DFT results

Q: What does vdW-DF-C09 give for CrBr3 [R-3] (-1.5% biaxial strain in the (0001) plane, other dimensions held) (remark: doubtful)?
A: The electron effective mass is 1.65 electron masses.